Computed values

Compound & Space group & Case & Theory & Remark & Surface energy σ [J m-2] \\
\hline
CsB2C12 & P6/m & (0001) surface & r2SCAN & perhaps lowered by a distortion & 0.27 \\
ZnSc4N3(10-12) & P63/mmc & - & r2SCAN & - & 1.60 \\
CoIrAl6(10-11) & P-6m2 & no spin & r2SCAN & - & 1.48 \\
Co3RhSn3Ge3Te6(3-1-24) & R-3 & no spin & r2SCAN & - & 0.86 \\